formula  system  theory  Hirshfeld partial charge on chromium [e]  Hirshfeld charge on the benzene ligand [e]  Hirshfeld atomic spin population of chromium  Hirshfeld spin population on the benzene ligand
gaseous Cr(C6H6)  name: (benzene)chromium  ωB97X-D3(BJ)  -0.18  0.18  5.72  0.28